With G0W0's levels and their symmetry (from r²SCAN, with HSE06's spin-orbit coupling), we obtain for CaSn3Te4 [Pm-3m] (start: r²SCAN) a classification margin from one-shot GW of 0.17 eV and an E_inv (G0W0, negative for inverted bands) of 0.17 eV.
With r²SCAN+rVV10, we obtain for PdScTe3 [P4mm] a mean atomic volume of 24.8 Å^3/atom.